Calculated properties

Task: estimate the LAK ΔSCF on r2SCAN geometries result for a Zn atom (neighbours O at 1.97, 2.00 and 2.06 Å; H at 1.63 Å; nearest metal Zn at 2.89 Å; 1.63 Å from the defect) at an O vacancy with one H 3.4 Å away (charge -1; as H on metal; the missing O was bonded to 4 Zn; the metals nearest to the vacant site are In at 1.8 Å, Zn at 1.9 Å, Zn at 1.9 Å, Zn at 2.7 Å and Zn at 3.1 Å) in In-Zn-O in the amorphous phase (In:Zn at. ratio 1:3) (remark: not checked against measurements; a learned potential made the glass; it may ionize in a larger cell; metals trap two of the electrons, and in HSE06 such forms are almost never as stable as charge +1; without the cell's charged background, about 0.2 eV higher per unit of positive charge).
Answer: zinc 2p core-level binding energy minus its mean value in the film without defects 0.22 eV